When a surface O atom (bonded to Si, and to Hf of the adsorbate; 0.3 Å below the adsorbate-free surface's top heavy atom) beside the adsorbed product of the step O-Hf(C5H5)(NMe2)2* + NH3 → O-Hf(NH2)(NMe2)2* + CpH (earlier: HfCp(NMe2)3 binds at O-H and loses NMe2 as HNMe2) on (101) surface of α-cristobalite SiO2 with a single-silanol density of 4.9 nm⁻² (adsorbed at a surface density of 0.61 × 10¹⁴ per cm²) is calculated with HSE06 ΔSCF on r2SCAN+rVV10 geometries (remark: its lab check passed, but had no case like this; the product may have lower forms), the core-level O 1s binding energy (from the vacuum level of the adsorbate-free surface, calibrated to one measured line) is 536.42 eV and the core-level O 1s binding-energy shift (relative to the substrate's own line) is -1.53 eV. When the hydroxylated (001) surface of monoclinic HfO2 with 7.6 bridging OH groups per nm² is calculated with PBEsol ΔSCF on r2SCAN+rVV10 geometries (remark: its lab check passed, but had no case like this), the core-level O 1s binding energy (interior line, about 5 Å deep, from the vacuum level, calibrated to one measured line) is 535.40 eV. When a surface O atom (bonded to 3 Al, and to Hf of the adsorbate; level with the adsorbate-free surface's top heavy atom; one of 3 alike) beside intact adsorbed Hf(NEtMe)4 on clean α-Al2O3(0001) surface (adsorbed at a surface density of 0.73 × 10¹⁴ per cm²) is calculated with r2SCAN ΔSCF on r2SCAN+rVV10 geometries (remark: its lab check passed, but had no case like this), the core-level O 1s binding energy (from the vacuum level of the adsorbate-free surface, calibrated to one measured line) is 535.70 eV, the core-level O 1s binding-energy shift (relative to the substrate's own line) is 0.36 eV, the initial-state part of the O 1s shift (relative to the substrate's own line) is 0.44 eV and the final-state (screening) part of the O 1s shift (relative to the substrate's own line) is -0.08 eV.